Computed values

Formula; Functional; Total net Bader charge summed over the adsorbate atoms [e]; ΔWF on adsorption, 1.01 nm² per adsorbate [eV]; Harmonic ν_max of the adsorbate [cm⁻¹]
CHNH_ads on rhodium (111); rev-vdW-DF2; -0.30; -0.67; 3359